r2SCAN predicts that a neutral Y-on-Sc antisite (site 1 of 3) in YScN2 (C2) (36-atom cell, from the pure elements) has an E_form of 0.47 eV.
LDA gives Ga₂AlPSb₂ (P1, #1) a calculated highest occupied to lowest unoccupied eigenvalue gap of 0.126 eV.
HSE06 gives a (101̄0) slab of HfIrIn (P6̄2m, #189) (15.5 Å film) (remark: doubtful: it includes the strain energy of another functional's geometry) a surface energy σ of 2.00 J/m^2.
r²SCANh gives CaTlSBr (R3m) a calculated Eg of 3.20 eV.
PBEsol+DMFT predicts that Ta₂HfVC₃ (P1, #1) has a largest long-lived d-shell local moment in the paramagnetic state of 0.232 μB, a largest instantaneous d-shell moment m_inst of 1.798 μB and a m*/m_band of 1.150.
r2SCAN gives Li2CdSiTe4 (I-42m) a K0 of 29 GPa.
SOGGA gives a (001) slab of Ir₂RhAl₈ (Immm, #71) (17.1 Å film) a work function of 4.66 eV.
PET-MAD-S 1.6 (machine-learned potential) gives CaIrP (P2₁3, #198) an atomic volume of 19.7 Å³ per atom.
HSE06 predicts that As_{Sn} in YZnSn (P6₃/mmc, #194) (1 in 12) has a substitution energy E_sub of -0.30 eV.
r²SCAN+D3(BJ) gives ordered ReS₁.₅Te₀.₅ (P1̄, #2) a unit-cell edge length a of 6.487 Å, a b-axis lattice constant of 6.633 Å and a cell parameter along the c axis of 6.676 Å.
r2SCAN gives a two-dimensional crystal of CdI₂ a unit-cell edge length a of 4.301 Å and a distance between the outermost atomic planes of 3.418 Å.
r²SCAN+SOC gives P_{C} (site 1 of 3) in Nb₆C₃N (R3, #146) (1 in 12) a substitution energy E_sub of 1.11 eV.